| compound | space group | case | method | result |
|---|---|---|---|---|
| GaPd8Ge2 | Immm, No. 71 | Cd dopant on a Pd site (Cd_Pd) (next to 2 Ga, 2 Ge and 7 Pd), 6.25% Cd | HSE06 hybrid DFT | density of states within about 0.4 eV of the Fermi level 0.238 states/eV per atom |
| D03 AlFe3 | - | Pb dopant on an Al site (Pb_Al), 25% Pb | HSE12s | density of states within about 0.4 eV of the Fermi level 0.396 states/eV per atom; spin polarisation near the Fermi level -40.04 %; net spin moment of the cell 35.68 μB; largest spin moment on one atom 3.229 μB |
| Ti2ZrCo2Ge4 | C2/m, No. 12 | - | r2SCAN meta-GGA | density of states within about 0.4 eV of the Fermi level 0.619 states/eV per atom; energy of mixing from Co2Ti3Ge4 and Co2Zr3Ge4 in the C2/m structure -26.02 meV/atom |
| Ga2PtBa | R-3m, No. 166 | - | MS-PBEl | density of states within about 0.4 eV of the Fermi level 0.665 states/eV per atom |